crystal  symmetry  system  functional  density of states within about 0.2 eV of the Fermi energy [states/eV per atom]
Sc3Hf2ZrN6  C2/m  (010) surface, 9.5 Å film  DFT (r2SCAN)  0.474